Calculated properties

Crystal; System; Functional; Remark; Result
gaseous SnH2(AsH3)⁻; doublet, anion of: (arsine)dihydridotin; ωB97X-D3(BJ); -; "Sn Hirshfeld charge -0.43 e; Hirshfeld charge on each terminal H atom bonded to the central Sn -0.19 e; Hirshfeld charge on the arsine ligand -0.18 e; Hirshfeld spin population ρ_spin(Sn) 0.75; Hirshfeld spin population on each terminal H atom bonded to the central Sn 0.02; Hirshfeld spin population on the arsine ligand 0.21"
gaseous SnF2(NH2)2; name: diamidodifluorotin; ωB97X-D3(BJ); -; "Sn Hirshfeld charge 0.80 e; partial charge per F atom (Hirshfeld) -0.30 e; net charge of each amido ligand from Hirshfeld population analysis -0.10 e"
gaseous SnMe(OMe)3⁺; doublet, cation of: trimethoxo(methyl)tin; ωB97X-D3(BJ); -; "Sn Hirshfeld charge 0.82 e; total Hirshfeld charge of the methyl group 0.09 e; q_min (Hirshfeld, one OMe ligand) -0.12 e; highest sum of Hirshfeld atomic charges within one methoxide ligand 0.33 e; Hirshfeld spin population ρ_spin(Sn) 0.01; Hirshfeld spin population on CH₃ 0.00"
gaseous SnS2⁻; doublet, anion of: tin disulfide; ωB97X-D3(BJ); -; "Sn Hirshfeld charge 0.13 e; partial charge per S atom (Hirshfeld) -0.56 e; Hirshfeld spin population ρ_spin(Sn) 0.44; Hirshfeld atomic spin population of each S 0.28"
gaseous SnH2Me2⁺; doublet, cation of: dihydridodimethyltin; ωB97X-D3(BJ); -; "Sn Hirshfeld charge 0.69 e; Hirshfeld charge on each terminal H atom bonded to the central Sn -0.02 e; least positive Hirshfeld group charge among the methyl ligands 0.05 e; highest Hirshfeld charge on any one methyl ligand 0.30 e; Hirshfeld spin population ρ_spin(Sn) 0.20; Hirshfeld spin population on each terminal H atom bonded to the central Sn 0.01"
gaseous SnBrI2⁻; singlet, anion of: bromodiiodotin; ωB97X-D3(BJ); -; "Sn Hirshfeld charge 0.10 e; Br Hirshfeld charge -0.37 e; partial charge per I atom (Hirshfeld) -0.36 e"
gaseous Sn(O2CH); name: (formato)tin; ωB97X-D3(BJ); -; "Sn Hirshfeld charge 0.29 e; Hirshfeld charge on the formato ligand -0.29 e; Hirshfeld spin population ρ_spin(Sn) 0.93; Hirshfeld spin population on the formato ligand 0.07"
gaseous SnH(CF3)⁻; doublet, anion of: hydrido(trifluoromethyl)tin; ωB97X-D3(BJ); -; "Sn Hirshfeld charge -0.35 e; H Hirshfeld charge -0.18 e; CF3 Hirshfeld charge -0.46 e; Hirshfeld spin population ρ_spin(Sn) 0.91; Hirshfeld spin population ρ_spin(H) 0.02; Hirshfeld spin density on the CF3 group 0.07"
gaseous SnCl3(OiPr); name: trichloro(isopropoxo)tin; ωB97X-D3(BJ); -; "Sn Hirshfeld charge 0.61 e; partial charge per Cl atom (Hirshfeld) -0.16 e; Hirshfeld charge on the isopropoxide ligand -0.15 e"
gaseous SnMe3(OPh)⁺; doublet, cation of: trimethyl(phenoxo)tin; ωB97X-D3(BJ); -; "Sn Hirshfeld charge 0.65 e; least positive Hirshfeld group charge among the methyl ligands -0.04 e; highest Hirshfeld charge on any one methyl ligand -0.02 e; Hirshfeld charge on the phenoxo ligand 0.44 e; Hirshfeld spin population ρ_spin(Sn) 0.01; Hirshfeld spin population on each methyl ligand 0"
gaseous SnF2; name: tin difluoride; ωB97X-D3(BJ); -; "Sn Hirshfeld charge 0.65 e; partial charge per F atom (Hirshfeld) -0.32 e"
gaseous SnF3(OH); name: trifluoro(hydroxo)tin; ωB97X-D3(BJ); -; "Sn Hirshfeld charge 0.94 e; partial charge per F atom (Hirshfeld) -0.26 e; net Hirshfeld charge of the hydroxide ligand -0.15 e"
gaseous SnClBr⁻; doublet, anion of: bromochlorotin; ωB97X-D3(BJ); -; "Sn Hirshfeld charge -0.16 e; Cl Hirshfeld charge -0.42 e; Br Hirshfeld charge -0.42 e; Hirshfeld spin population ρ_spin(Sn) 0.88; Hirshfeld spin population ρ_spin(Cl) 0.06; Hirshfeld spin population ρ_spin(Br) 0.06"
gaseous SnCl2(py)⁺; doublet, cation of: dichloro(pyridine)tin; ωB97X-D3(BJ); -; "Sn Hirshfeld charge 0.65 e; partial charge per Cl atom (Hirshfeld) -0.08 e; Hirshfeld charge on the pyridine ligand 0.52 e; Hirshfeld spin population ρ_spin(Sn) 0.59; Hirshfeld atomic spin population of each Cl 0.16; Hirshfeld spin population on the pyridine ligand 0.09"
gaseous Sn(vinyl)2⁻; doublet, anion of: divinyltin; ωB97X-D3(BJ); -; "Sn Hirshfeld charge -0.20 e; Hirshfeld charge on each vinyl ligand -0.40 e; Hirshfeld spin population ρ_spin(Sn) 0.74; Hirshfeld spin population on each vinyl ligand 0.13"
gaseous SnF2⁺; doublet, cation of: tin difluoride; ωB97X-D3(BJ); -; "Sn Hirshfeld charge 1.29 e; partial charge per F atom (Hirshfeld) -0.14 e; Hirshfeld spin population ρ_spin(Sn) 0.61; Hirshfeld atomic spin population of each F 0.19"
gaseous SnMe(NH2)3⁻; doublet, anion of: triamido(methyl)tin; ωB97X-D3(BJ); the ion is at best metastable; "Sn Hirshfeld charge 0.25 e; total Hirshfeld charge of the methyl group -0.26 e; minimum Hirshfeld fragment charge q(NH₂) of one amido ligand -0.34 e; most positive Hirshfeld partial charge on a single amido (NH₂) ligand -0.30 e; Hirshfeld spin population ρ_spin(Sn) 0.50; Hirshfeld spin population on CH₃ 0.07"
gaseous SnMeCl⁻; doublet, anion of: chloro(methyl)tin; ωB97X-D3(BJ); -; "Sn Hirshfeld charge -0.24 e; total Hirshfeld charge of the methyl group -0.32 e; Cl Hirshfeld charge -0.45 e; Hirshfeld spin population ρ_spin(Sn) 0.88; Hirshfeld spin population on CH₃ 0.07; Hirshfeld spin population ρ_spin(Cl) 0.05"
gaseous SnCl2(py); name: dichloro(pyridine)tin; ωB97X-D3(BJ); -; "Sn Hirshfeld charge 0.32 e; partial charge per Cl atom (Hirshfeld) -0.30 e; Hirshfeld charge on the pyridine ligand 0.29 e"
gaseous Sn(NH2)3⁺; singlet, cation of: triamidotin; ωB97X-D3(BJ); a structure keeps a stray imaginary mode; "Sn Hirshfeld charge 0.96 e; net charge of each amido ligand from Hirshfeld population analysis 0.01 e"
gaseous SnF4(NH3)⁻; doublet, anion of: amminetetrafluorotin; ωB97X-D3(BJ); -; "Sn Hirshfeld charge 0.41 e; least positive Hirshfeld partial charge among the fluorine atoms -0.40 e; most positive Hirshfeld charge on a single F atom -0.36 e; Hirshfeld charge on the NH3 ligand 0.14 e; Hirshfeld spin population ρ_spin(Sn) 0.60; minimum F atomic spin population (Hirshfeld) 0.01"
gaseous Sn(SH)3⁺; singlet, cation of: tris(sulfanyl)tin; ωB97X-D3(BJ); -; "Sn Hirshfeld charge 0.65 e; q_Hirshfeld per SH ligand 0.12 e"
gaseous SnHEt2; name: diethylhydridotin; ωB97X-D3(BJ); -; "Sn Hirshfeld charge 0.30 e; Hirshfeld atomic charge of the terminal H on the Sn centre -0.11 e; Hirshfeld group charge per CH2CH3 unit -0.10 e; Hirshfeld spin population ρ_spin(Sn) 0.75; Hirshfeld spin population on the terminal H atom bonded to the central Sn 0.06; Hirshfeld spin population on each ethyl ligand 0.1"